[Al(C6H4NO2)(H2O)4]2+ (solvent: water), octahedral, singlet, ligand bound by 1 carboxyl O and 1 ring N; ligand, in any protonation state: picolinate | B3LYP-D4/C-PCM with no outer waters | max. harmonic vib. freq. 3807 cm^-1
clean W(100) surface, one impact of a neutral 15 eV He atom, incident along the normal, on a line that passes 0.55 Å from W at the top and 1.49 Å from W 1.5 Å below the top, slab at 0 K | r²SCAN molecular dynamics (remark: not checked against measurements; one trajectory, not a mean) | substrate broken-bond count (final state) 0.00